Simulation summary

RPBE//r2SCAN+rVV10 gives the etch step (*NH)(*O)2SiF + H2O(g) → (*NH)(*O)SiF(OH) + *OH (H2O breaking the Si-O back bond; NH in place of one of the site's O neighbours) on α-cristobalite SiO2(101) with 4.9 single silanols per nm² (1.63 nm² cell) (remark: not checked against measurements) an adsorption energy before reaction (negative if bound) of -0.34 eV, a reaction energy (from the separated reactants to the product) of 0.35 eV and a reaction energy (from the separated reactants to the product, at the best site found) of 0.28 eV.
harmonic transition-state theory on optB88-vdW//rev-vdW-DF2 predicts that the dissociation of adsorbed CHCHC into adsorbed CCHC and H on Co(0001) (remark: the same calculation in rev-vdW-DF2 missed its lab check on barriers) has a log10 of the forward rate constant in s⁻¹ (200 °C) of 7.0, a log10 of the forward rate constant in s⁻¹ (300 °C) of 8.1, a log10 of the forward rate constant in s⁻¹ (400 °C) of 8.9 and a log10 of the backward rate constant in s⁻¹ (300 °C, per site at unit coverages) of 8.7.
optB88-vdW//rev-vdW-DF2 predicts that the reaction Mo(N(CH3)2)2(NH)* + H* → Mo(N(CH3)2)(NH)* + HN(CH3)2* on Mo/N-terminated β-Mo2N(001) (remark: the same calculation in rev-vdW-DF2 missed its lab check; the saddle is only one stage's, and another may be higher; DFT didn't follow the whole path) has an activation barrier from the separately adsorbed reactants of 1.66 eV.
r2SCAN+rVV10 gives the reaction B-O + HF → B-F + H-O of one molecule with one B-O bond in borophosphosilicate glass with three B and two P to 14 Si (modelled as Si28B6P4O75) (at one 1.36 Å bond picked for a low transition state, with the attacked B bonded to 3 O, and the leaving O to 1 B and 1 Si at an angle of 139° to the bond, at the transition state) (remark: the glass is a bond-switching model; the attacked bond doesn't fully break) a Bader charge of the attacked B of 2.44 e, a Bader charge of the leaving O of -1.57 e, a Bader charge of the molecule's F of -0.78 e and a Bader charge of the transferred H of 0.69 e.